According to HSEsol+SOC, Ta3W (Pm-3n) has a density of states within about 0.2 eV of the Fermi energy of 0.930 states/eV per atom.

At the GGA-PBEsol level, orthorhombic Si4C3Ge (Pmm2, no. 25) (-1% biaxial strain in the (001) plane) shows a density of states within about 0.2 eV of the Fermi energy of 0.107 states/eV per atom and a mean in-plane stress σ∥ (positive = tensile) of -3.172 GPa.

At the SCAN+rVV10 level, hexagonal ZrAuGa (P6_3/mmc, no. 194) shows a density of states within about 0.2 eV of the Fermi energy of 0.645 states/eV per atom and a total energy with respect to the F-43m structure of 43.62 meV per atom.

At the PBEsol+SOC level, orthorhombic VRuO4 (Cmmm, no. 65) (on the lattice of TaRuO4) shows a density of states within about 0.2 eV of the Fermi energy of 0.899 states/eV per atom, a maximum site-projected spin moment of 0.564 Bohr magnetons and a maximum magnitude of the site-projected orbital moment of 0.057 Bohr magnetons.

According to GGA-PBEsol, orthorhombic Al4NAs3 (Pmm2, no. 25) has a density of states within about 0.2 eV of the Fermi energy of 0.044 states/eV per atom.

At the GGA-PBEsol level, In2AlAs3 (Cm) shows a density of states within about 0.2 eV of the Fermi energy of 0.390 states/eV per atom.

According to HSE06 hybrid DFT, trigonal SrLaAg2Sn2 (P-3m1, no. 164) has a density of states within about 0.2 eV of the Fermi energy of 0.425 states/eV per atom, a shear modulus (VRH average) of 29.63 GPa, an E_VRH of 73.64 GPa, an elastic stiffness constant C11 of 112.3 GPa, an elastic stiffness constant C12 of 27.47 GPa and an elastic stiffness constant C13 of 30.90 GPa.

At the BLYP level, tetragonal Pd2Ni (I4/mmm, no. 139) shows a density of states within about 0.2 eV of the Fermi energy of 1.395 states/eV per atom, a mean magnitude of the group velocity on the Fermi surface of 2.956 10⁵ m/s, a spin polarization ratio near the Fermi energy of -68.38 % and a maximum site-projected spin moment of 0.827 Bohr magnetons.

According to SCAN+rVV10, BaSrCu2Ga2 (P-3m1) (on the lattice of BaSrPd2Ga2) has a density of states within about 0.2 eV of the Fermi energy of 0.885 states/eV per atom.

At the DFT-LDA level, hexagonal HfPtSi (P6_3mc, no. 186) shows a density of states within about 0.2 eV of the Fermi energy of 0.221 states/eV per atom.

At the r2SCAN meta-GGA level, ZrMoN (P4/nmm) (+1% uniaxial strain along [110], other dimensions held) shows a density of states within about 0.2 eV of the Fermi energy of 0.400 states/eV per atom, an orientationally averaged unscreened plasma frequency of 4.981 eV, a directionally averaged resistivity–mean free path product of 12.57 10⁻¹⁶ Ω m², an energy difference ΔE with respect to the unstrained lattice of 1.899 meV per atom and a uniaxial stress (+ tensile, − compressive) of 4.621 GPa.

According to DFT-LDA, tetragonal ScRhZn2 (I4/mmm, no. 139) has a density of states within about 0.2 eV of the Fermi energy of 0.309 states/eV per atom and a mean magnitude of the group velocity on the Fermi surface of 6.897 10⁵ m/s.

At the GGA-PBEsol level, hexagonal Sc2Ni2Te (P-6m2, no. 187) shows a density of states within about 0.2 eV of the Fermi energy of 1.248 states/eV per atom, a shear modulus (VRH average) of 7.85 GPa, an E_VRH of 22.91 GPa, an elastic stiffness constant C11 of 117.9 GPa, an elastic stiffness constant C12 of 100.6 GPa and an elastic stiffness constant C13 of 67.53 GPa.

According to r²SCAN+SOC, orthorhombic Hf2PtAl3 (Cmmm, no. 65) has a density of states within about 0.2 eV of the Fermi energy of 0.464 states/eV per atom.

At the AM05 level, ZrNbW2N4 (Pmm2) shows a density of states within about 0.2 eV of the Fermi energy of 0.294 states/eV per atom.

According to GGA-PBEsol, Ga2NSb (Pmc21) (-1.2% uniaxial strain along [100]) has a density of states within about 0.2 eV of the Fermi energy of 0.243 states/eV per atom, an energy difference ΔE with respect to the unstrained lattice of 0.764 meV per atom and a uniaxial stress (+ tensile, − compressive) of -0.990 GPa.

According to rVV10, tetragonal Hf2Co (I4/mcm, no. 140) has a density of states within about 0.2 eV of the Fermi energy of 1.130 states/eV per atom.

At the GGA-PBEsol level, tetragonal TaCuRhZn (I-4m2, no. 119) shows a density of states within about 0.2 eV of the Fermi energy of 1.125 states/eV per atom, a mean magnitude of the group velocity on the Fermi surface of 1.428 10⁵ m/s, a Drude plasma energy ħω_p along the c axis of 2.727 eV and a bulk resistivity × MFP, c direction of 10.14 10⁻¹⁶ Ω m².

According to DFT-LDA, V3NbC2N2 (Pmm2) has a density of states within about 0.2 eV of the Fermi energy of 0.706 states/eV per atom and a maximum site-projected spin moment of 0.001 Bohr magnetons.

At the HSE06 hybrid DFT level, CaGeN (P4/nmm) shows a density of states within about 0.2 eV of the Fermi energy of 0.146 states/eV per atom.

According to HSE06 hybrid DFT, Ta3NbRh4In2 (Amm2) (-0.8% biaxial strain in the (010) plane) has a density of states within about 0.2 eV of the Fermi energy of 0.415 states/eV per atom, an energy difference ΔE with respect to the unstrained lattice of 1.996 meV per atom and a mean in-plane stress σ∥ (positive = tensile) of -2.438 GPa.

According to GGA-PBEsol, rocksalt InN (Fm-3m, no. 225) (+1% uniaxial strain along [111], other dimensions held) has a density of states within about 0.2 eV of the Fermi energy of 0.031 states/eV per atom, an energy difference ΔE with respect to the unstrained lattice of 1.327 meV per atom and a uniaxial stress (+ tensile, − compressive) of 3.373 GPa.

At the DFT-LDA level, rhombohedral Ba2AgCu (R3m, no. 160) (-1% biaxial strain in the (11-20) plane) shows a density of states within about 0.2 eV of the Fermi energy of 0.527 states/eV per atom, a mean magnitude of the group velocity on the Fermi surface of 4.472 10⁵ m/s, an energy difference ΔE with respect to the unstrained lattice of 0.867 meV per atom and a mean in-plane stress σ∥ (positive = tensile) of -0.390 GPa.

According to DFT-LDA, Ti3S2Se4 (P3m1) (+0.5% biaxial strain in the (0001) plane) has a density of states within about 0.2 eV of the Fermi energy of 0.321 states/eV per atom, an energy difference ΔE with respect to the unstrained lattice of 0.430 meV per atom and a mean in-plane stress σ∥ (positive = tensile) of 0.790 GPa.

According to SCAN, monoclinic PbSi2Ge2 (Cm, no. 8) has a density of states within about 0.2 eV of the Fermi energy of 0.052 states/eV per atom.

At the GGA-PBEsol level, hexagonal La2Cu2GeSn (P-6m2, no. 187) shows a density of states within about 0.2 eV of the Fermi energy of 0.415 states/eV per atom, a shear modulus (VRH average) of 43.86 GPa, an E_VRH of 111.0 GPa, an elastic stiffness constant C11 of 157.7 GPa, an elastic stiffness constant C12 of 58.81 GPa and an elastic stiffness constant C13 of 53.75 GPa.

At the GGA-PBEsol level, rhombohedral Hf2WGa3 (R-3m, no. 166) (on the lattice of Hf2WAl3) shows a density of states within about 0.2 eV of the Fermi energy of 0.534 states/eV per atom.

According to SCAN+rVV10, cubic Ba2CuIn (Fm-3m, no. 225) has a density of states within about 0.2 eV of the Fermi energy of 0.866 states/eV per atom and a mean magnitude of the group velocity on the Fermi surface of 3.996 10⁵ m/s.

According to GGA-PBEsol, AgZrTa (Cmme) has a density of states within about 0.2 eV of the Fermi energy of 0.964 states/eV per atom, a shear modulus (VRH average) of 30.03 GPa, an E_VRH of 83.70 GPa, an orientationally averaged unscreened plasma frequency of 4.387 eV, a directionally averaged resistivity–mean free path product of 11.32 10⁻¹⁶ Ω m² and a Poisson's ratio (Hill) of 0.394.

At the BLYP level, trigonal Sc3Zn2Ga (P-3m1, no. 164) (+1.6% biaxial strain in the (0001) plane, other dimensions held) shows a density of states within about 0.2 eV of the Fermi energy of 0.850 states/eV per atom.

At the MS1 level, ZrNi2Si2 (I4/mmm) (-0.75% uniaxial strain along [001]) shows a density of states within about 0.2 eV of the Fermi energy of 0.516 states/eV per atom, an energy difference ΔE with respect to the unstrained lattice of 0.304 meV per atom and a uniaxial stress (+ tensile, − compressive) of -1.270 GPa.

According to r2SCAN meta-GGA, cubic BaMoO3 (-1% uniaxial strain along [001]) has a density of states within about 0.2 eV of the Fermi energy of 0.380 states/eV per atom, an energy difference ΔE with respect to the unstrained lattice of 0.690 meV per atom and a uniaxial stress (+ tensile, − compressive) of -2.130 GPa.